Calculated properties

[r2SCAN meta-GGA] stannite CuGaS₄Zn₂: elastic stiffness C11 = 112 GPa, elastic stiffness C12 = 66.2 GPa, elastic stiffness C13 = 67.0 GPa, elastic stiffness C33 = 114 GPa, elastic stiffness C44 = 51.7 GPa, elastic stiffness C66 = 52.4 GPa